First-principles data

Rh2AlZn [P4/mmm]
functional: WC
remark: doubtful: it includes the strain energy of another functional's geometry
energy relative to the composition-weighted average of RhZn and RhAl in their Pm-3m forms: -47.62 meV per atom